formula & case & functional & remark & result \\
\hline
the reaction Mo(NH2)Cl2* → MoCl2* + NH2* on Mo/N-terminated β-Mo2N(001) & - & RPBE//rev-vdW-DF2 & this method puts whole depositions too far uphill & ΔEr (each adsorbed species calculated separately) 0.17 eV \\
the reaction Ti(C2H5)F3* → Ti(C2H4)F3* + H* on Al-terminated Al3Ti(110) & - & RPBE//rev-vdW-DF2 & this method puts whole depositions too far uphill & ΔEr (each adsorbed species calculated separately) 0.60 eV \\
reaction TiCp(NH)Cl* → TiCp(NH)* + Cl* on N/Ti-terminated TiN(100) & - & r²SCAN+rVV10//rev-vdW-DF2 & this method puts whole depositions too far uphill & ΔEr (each adsorbed species calculated separately) 0.72 eV \\
RuCl2(CO)3* + AlH2* → RuCl(CO)3* + AlH2Cl* on Ru(0001) & - & RPBE//rev-vdW-DF2 & this method puts whole depositions too far uphill & ΔEr (each adsorbed species calculated separately) -1.28 eV \\
organosilicate glass (SiCOH) with CH3/Si = 2/3 (Si27C18O45H54 model) & reaction Si-CH3 + CH3OH → Si-OCH3 + CH4 of one molecule with one Si-CH3 bond, averaged over 3 representative bonds & PBE0-D3(BJ) on r²SCAN+rVV10 geometries & the same calculation in r2SCAN+rVV10 missed its lab check on reaction energies; the glass is a bond-switching model & final-state energy relative to the free reactant molecule and pristine glass (by-product in the gas phase, negative if exoergic) -1.15 eV \\
WBr2* dissociation to WBr* + Br* at the (110) surface of tungsten & - & r²SCAN+rVV10//rev-vdW-DF2 & this method puts whole depositions too far uphill & ΔEr (each adsorbed species calculated separately) -0.11 eV \\
reaction SiH2I2(a) → SiHI2(a) + H(a) on δ-Ni2Si(100), Ni termination, b < a < c axis convention & - & rev-vdW-DF2 & not checked against measurements; an adsorbate has partly split & ΔEr (each adsorbed species calculated separately) -0.28 eV \\
SiC (4H polytype, (0001) surface, each top Si singly H-terminated) & etch step F2(g) → F (on the site's neighbour H) + F (on the site's own Si), with the surface's Si-H parted, which frees HF (the first reaction of F2 near the Si-C back bond of (*C)3SiH), cell area 0.98 nm² & RPBE//r²SCAN+rVV10 & not checked against measurements; on the hexagonally stacked one of this polytype's two terraces & product energy relative to the separated reactants -6.60 eV \\
clean Si(001)-2×1 & reaction SiH3Cl(g) → SiH2Cl* + H* (dissociative adsorption) at neighbouring atoms of two dimers in one row (bare Si and bare Si), 2.36 nm² cell & rev-vdW-DF2//r²SCAN+rVV10 & not checked against measurements; the path was followed in a higher electronic state & reaction energy from separated reactants to product -1.87 eV \\
splitting of surface-bound SiFI into surface-bound SiI and one fluorine adatom on the nickel/silicon-terminated (010) face of NiSi (b the shortest axis, c the longest) & - & optB88-vdW//rev-vdW-DF2 & not checked against measurements & ΔEr (each adsorbed species calculated separately) -0.14 eV \\
*SiH2OH → *SiH2 + *OH on the Si-terminated (110) facet of Mo3Si & - & rev-vdW-DF2 & not checked against measurements & ΔEr (each adsorbed species calculated separately) 0.14 eV \\
SiHI2* → SiHI* + I* on the Si-terminated TaSi2(10-12) surface & - & RPBE//rev-vdW-DF2 & not checked against measurements; the surface itself rearranges & ΔEr (each adsorbed species calculated separately) -0.58 eV \\
SiH3* → SiH2* + H* on the Si-terminated Mo5Si3(110) surface & - & RPBE//rev-vdW-DF2 & not checked against measurements & ΔEr (each adsorbed species calculated separately) 0.01 eV \\
the reaction CH2C(O)CHCC* → CCCHCO* + CH2* on Si-terminated CoSi2(111) & - & rev-vdW-DF2 & not checked against measurements & ΔEr (each adsorbed species calculated separately) 0.81 eV \\
SiH4(ads) → SiH3(ads) + H(ads) on TiSi2(111) (C54 phase, Si termination, Si precoverage 8.8 nm⁻²) & supercell area of 1.36 nm² & optB88-vdW//rev-vdW-DF2 & not checked against measurements & ΔEr (each adsorbed species calculated separately) -0.48 eV \\
Cl-terminated Ge(001)-(2×1) & reaction C (second layer) + Ge (top layer) → C (top layer) + Ge (second layer) (direct exchange between the top two layers; the two bonded atoms swap places directly, with no adatom or vacancy to help), 2.56 nm² supercell & rev-vdW-DF2//r²SCAN+rVV10 & not checked against measurements & ΔE_rxn 0.56 eV \\